- Zr3TeSe5 (P31m): vdW-DF3-opt1 calculated band gap 0.1 eV
- Co3IrSi4 (R3): GGA-PBEsol (remark: without LO-TO splitting) top zone-centre optical mode 436 1/cm
- RhLaAsO (P4/nmm): r2SCAN+rVV10 DOS within ~0.2 eV of E_F 0.524 states/eV per atom
- Al3P2Sb (P3m1), -0.8% uniaxial strain along [11-20]: r²SCAN (remark: without LO-TO splitting) top zone-centre optical mode 442 1/cm